Computed values

RPBE gives trigonal TiZrVN3 [P3m1, trigonal] an electronic density of states near the Fermi level (within about 0.2 eV) of 0.508 states/eV per atom.

r2SCAN gives orthorhombic Ni2Co3Fe3 [Pmmm, orthorhombic] an electronic density of states near the Fermi level (within about 0.2 eV) of 0.720 states/eV per atom, a spin polarization near the Fermi level of -61.26 % and a largest on-site spin moment of 2.854 Bohr magnetons.

SCAN gives tetragonal InSb (indium(III) antimonide) [P4/mmm, tetragonal] an electronic density of states near the Fermi level (within about 0.2 eV) of 0.546 states/eV per atom.

PBEsol gives tetragonal ordered Si0.5Ge0.5 [I-4m2, tetragonal] an electronic density of states near the Fermi level (within about 0.2 eV) of 0.362 states/eV per atom and a mean magnitude of the group velocity on the Fermi surface of 13.16 10⁵ m/s.

LDA+SOC predicts that rhombohedral Bi2SnMg [R3m, rhombohedral] has an electronic density of states near the Fermi level (within about 0.2 eV) of 0.416 states/eV per atom and a mean magnitude of the group velocity on the Fermi surface of 5.086 10⁵ m/s.

LDA predicts that monoclinic NiCoZr2Si4 [Pm, monoclinic] (biaxially strained by +1.5% in the (001) plane, cell otherwise fixed) has an electronic density of states near the Fermi level (within about 0.2 eV) of 0.356 states/eV per atom.

r2SCAN+rVV10 predicts that rhombohedral HfTiCN [R3m, rhombohedral] (+2.25% [1-100]/[0001] shear strain) has an electronic density of states near the Fermi level (within about 0.2 eV) of 0.280 states/eV per atom and a mean magnitude of the group velocity on the Fermi surface of 7.031 10⁵ m/s.

PBE+SOC predicts that tetragonal ZnSiBi2 [P4/mmm, tetragonal] has an electronic density of states near the Fermi level (within about 0.2 eV) of 0.522 states/eV per atom.

PBE+rVV10L predicts that TaHf2NbGe4 [Pmmm] has an electronic density of states near the Fermi level (within about 0.2 eV) of 0.465 states/eV per atom.

vdW-DF-cx predicts that tetragonal ordered Si1.5Ge0.5C [I-4m2, tetragonal] ((001)-plane biaxial strain: -3%) has an electronic density of states near the Fermi level (within about 0.2 eV) of 0.223 states/eV per atom.

PBEsol gives cubic PdNi [Pm-3m, cubic] (at 1.5 GPa) an electronic density of states near the Fermi level (within about 0.2 eV) of 1.497 states/eV per atom, a mean magnitude of the group velocity on the Fermi surface of 2.910 10⁵ m/s and a largest on-site spin moment of 0.715 Bohr magnetons.

LDA predicts that zinc-blende NbN [F-43m] has an electronic density of states near the Fermi level (within about 0.2 eV) of 0.660 states/eV per atom, a mean magnitude of the group velocity on the Fermi surface of 3.810 10⁵ m/s and an E − E_rocksalt of 360.2 meV atom⁻¹.

rev-vdW-DF2 predicts that HfPtSe4 [P-3m1] (-0.75% biaxial strain in the (0001) plane) has an electronic density of states near the Fermi level (within about 0.2 eV) of 0.105 states/eV per atom, an E_strained − E_unstrained of 1.310 meV atom⁻¹ and a direction-averaged in-plane stress σip (positive for tension) of -1.181 GPa.

r2SCAN predicts that orthorhombic Mo5Nb [Cmmm, orthorhombic] has an electronic density of states near the Fermi level (within about 0.2 eV) of 0.494 states/eV per atom.

PBE predicts that Pt3PdGeSi3 [Pm] (at 16 GPa) has an electronic density of states near the Fermi level (within about 0.2 eV) of 0.229 states/eV per atom.

rev-vdW-DF2 predicts that hexagonal PtMoSe4 [P-6m2, hexagonal] (at 1.5 GPa) has an electronic density of states near the Fermi level (within about 0.2 eV) of 0.540 states/eV per atom.

LDA gives CsCl-type TlCa an electronic density of states near the Fermi level (within about 0.2 eV) of 0.471 states/eV per atom and a mean magnitude of the group velocity on the Fermi surface of 9.106 10⁵ m/s.

PBEsol predicts that La8Te [P-62m] (+1.5% biaxial strain in the (11-20) plane) has an electronic density of states near the Fermi level (within about 0.2 eV) of 1.522 states/eV per atom, an E_strained − E_unstrained of 2.310 meV atom⁻¹ and a direction-averaged in-plane stress σip (positive for tension) of 0.722 GPa.

PBEsol predicts that Ta3W2Pt5 [P4/mmm] (-1.5% biaxial strain in the (001) plane) has an electronic density of states near the Fermi level (within about 0.2 eV) of 0.684 states/eV per atom, an E_strained − E_unstrained of 11.44 meV atom⁻¹ and a direction-averaged in-plane stress σip (positive for tension) of -7.452 GPa.

PBEsol gives tetragonal InBSb2 [P-4m2, tetragonal] ((100)-plane biaxial strain: +2%) an electronic density of states near the Fermi level (within about 0.2 eV) of 0.199 states/eV per atom, a mean magnitude of the group velocity on the Fermi surface of 4.905 10⁵ m/s, an E_strained − E_unstrained of 5.784 meV atom⁻¹ and a direction-averaged in-plane stress σip (positive for tension) of 1.748 GPa.

PBE gives tetragonal Si2CGe [P-4m2, tetragonal] an electronic density of states near the Fermi level (within about 0.2 eV) of 0.200 states/eV per atom.

rSCAN predicts that tetragonal TaHfB2 [P4/mmm, tetragonal] (same cell size and shape as HfTaC2) has an electronic density of states near the Fermi level (within about 0.2 eV) of 0.272 states/eV per atom and a mean magnitude of the group velocity on the Fermi surface of 8.732 10⁵ m/s.

PBE predicts that tetragonal Ga2ZnTi [P4/mmm, tetragonal] (+1% [001] uniaxial strain) has an electronic density of states near the Fermi level (within about 0.2 eV) of 0.306 states/eV per atom, a mean magnitude of the group velocity on the Fermi surface of 6.341 10⁵ m/s, an E_strained − E_unstrained of 0.666 meV atom⁻¹ and a σ_uniaxial (tensile > 0) of 1.744 GPa.

PBEsol predicts that Ag2NiSn [Pm] (+2.4% biaxial strain in the (001) plane) has an electronic density of states near the Fermi level (within about 0.2 eV) of 0.401 states/eV per atom, an E_strained − E_unstrained of 9.069 meV atom⁻¹ and a direction-averaged in-plane stress σip (positive for tension) of 3.502 GPa.

r2SCAN gives NbMo2 [I4/mmm] an electronic density of states near the Fermi level (within about 0.2 eV) of 0.448 states/eV per atom and a mean magnitude of the group velocity on the Fermi surface of 8.009 10⁵ m/s.

LDA gives HfZrCN [R3m] an electronic density of states near the Fermi level (within about 0.2 eV) of 0.236 states/eV per atom and a mean magnitude of the group velocity on the Fermi surface of 8.537 10⁵ m/s.

PBEsol predicts that TaW [Cmmm] has an electronic density of states near the Fermi level (within about 0.2 eV) of 0.760 states/eV per atom and a mean magnitude of the group velocity on the Fermi surface of 6.293 10⁵ m/s.

PBEsol predicts that a sheet of WNbSe4 (same cell size and shape as NbWS4) has an electronic density of states near the Fermi level (within about 0.2 eV) of 0.657 states/eV per atom.

LAK predicts that hexagonal WTaS4 [P-6m2, hexagonal] (same cell size and shape as TaWSe4) has an electronic density of states near the Fermi level (within about 0.2 eV) of 0.400 states/eV per atom.

PW91 predicts that tetragonal TaLaTe [P4/nmm, tetragonal] (at 8 GPa) has an electronic density of states near the Fermi level (within about 0.2 eV) of 1.422 states/eV per atom.

vdW-DF-cx predicts that Pd2Si [P63/mmc] has an electronic density of states near the Fermi level (within about 0.2 eV) of 0.458 states/eV per atom.

r2SCAN gives rhombohedral NiCoW4 [R-3m, rhombohedral] an electronic density of states near the Fermi level (within about 0.2 eV) of 0.823 states/eV per atom, a spin polarization near the Fermi level of 4.88 % and a largest on-site spin moment of 1.265 Bohr magnetons.